DFT-r2SCAN gives Ba3SrTh4O12 in R3c a total magnetic moment per atom of 0.00 μB per atom. r2SCAN+U+rVV10 gives Mg2In2Se5 in R3m a total magnetic moment per atom of 0.00 μB per atom.